DFT results

| compound | space group | case | functional | remark | conduction-band effective mass [m_e] | experimental value |
|---|---|---|---|---|---|---|
| HfZr3O8 | Cmmm | at 6 GPa | GGA-PBEsol | - | 0.76 | - |
| cadmium diiodide | - | 2D form, -2% equibiaxial in-plane strain | PW91 | - | 0.48 | - |
| ordered Si0.75Ge0.25O2 | R-3 | +3% (0001) biaxial strain, out-of-plane dimension fixed | rev-vdW-DF2 | - | 0.30 | - |
| Hf3SiO8 | Immm | (100)-plane biaxial strain: -1.5% | LAK | - | 0.96 | - |
| YAlN2 (yttrium aluminum nitride) | C2/m | - | revTPSS | - | 0.31 | - |
| scandium orthoaluminate | R3 | - | GGA-PBE | doubtful | 2.30 | - |
| ordered W0.75Mo0.25O3 | Pmm2 | (001)-plane biaxial strain: -1.6% | GGA-PBE | doubtful | 0.25 | - |
| NbVO5 (niobium vanadium oxide) | Cm | - | LAK | - | 1.50 | - |
| silicon(IV) selenide | Ibam | at the lattice parameters of SiS2 | rev-vdW-DF2 | - | 0.46 | - |
| NaLaZr2O6 | Pmma | +2.4% biaxial strain in the (010) plane | r²SCAN | - | 0.79 | - |
| ScYSi2O7 | C2 | - | GGA-PBEsol | - | 1.94 | - |
| SnCSi2O8 | Cmmm | - | GGA-PBE | - | 0.33 | - |
| tetragonal yttrium orthotantalate | I4_1/a | - | r2SCAN+rVV10 | - | 1.87 | - |
| ordered Hf0.5Ti0.5S2 | P-3m1 | +2.4% axial strain along [0001] at fixed cross-section | PBE+D3(BJ) | doubtful: the gap is so narrow that the bands may be inverted | 0.67 | - |
| TlBr | F-43m | - | revPBE | - | 0.72 | TlBr (Pm-3m): electron mass 0.52 m_e (polaron mass, low temperature, cyclotron resonance) |
| Na3V6N11 (sodium vanadium nitride) | P4bm | - | LDA | - | 1.40 | - |
| SnCdS2 (tin cadmium sulfide) | - | 2D form | r²SCAN | - | 0.37 | - |
| baria | P4/nmm | - | GLLB-SC | - | 0.73 | BaO (phase not stated): electron mass 0.59 m_e (600 K, Hall mobility) |
| ordered In0.5Ga0.5S0.5Se0.5 | Pm | +0.75% uniaxial strain parallel to [100] | LDA | - | 0.09 | - |
| BiSbSTe2 | R3m | - | r²SCAN | - | 0.52 | - |
| ordered AgIn0.5Ga0.5O2 | P2/m | - | PW91 | - | 0.31 | - |
| InLiH2F2 | R3m | P = 4 GPa | GGA-PBEsol | - | 0.48 | - |
| Ga2BP3 | Imm2 | at 20 GPa | GGA-PBEsol | doubtful | 0.28 | - |
| MgZnSi2As4 | I-4 | -3.6% uniaxial strain along [110], other dimensions held | PW91 | doubtful | 0.23 | - |